Calculated properties

[HSE12s] Ni₂Co₃AgTa₂ (Cmmm): calculated band gap = 0.00 eV
[HSEsol] AgSrSb (P-6m2): calculated band gap = 0.23 eV